DFT results

With r2SCAN molecular dynamics, we obtain for the recoil ejection of TiH from the surface of clean TiN(100) surface after addition of 5.6 H/nm² (outward-normal kick to the whole TiH group incl. shared ligands, 4 Ti-N and 3 H-Ti bonds to the surface, Ti 2.37 Å below the highest atom, 0.71 nm² cell, 0 K, one trajectory, 9.044 eV recoil) a magnetic moment within the TiH's atomic spheres (at 97.67 fs) of 2.27 μB, a magnetic moment within the TiH's atomic spheres (at 127.53 fs) of 2.14 μB and a magnetic moment within the TiH's atomic spheres (at 161.4 fs) of 2.07 μB.